the reaction cyclo[CH2CH2CH2CH2CH2CH2CH2CH]* → cyclo[CH2CH2CH2CH2CH2CH2CHCH]* + H* on Al/Cu-terminated η2-CuAl(001) (axes b < c < a) | r2SCAN+rVV10//rev-vdW-DF2 (remark: the same calculation in rev-vdW-DF2 missed its lab check) | reaction barrier measured from the adsorbed reactant: 1.09 eV